Simulation summary

Formula; Space group; Functional; Isochoric specific heat at 298 K [J/(g K)]
MgZnS2; Pna2_1; DFT (r2SCAN); 0.577